When LuCuW2O8 (P-1, triclinic) (ion: Cu, by: vacancy, directions: 1) is calculated with a learned potential (on structures that it relaxed and DFT didn't), the activation energy for copper migration by the vacancy mechanism along the most favourable path, from a machine-learned interatomic potential is 1.74 eV.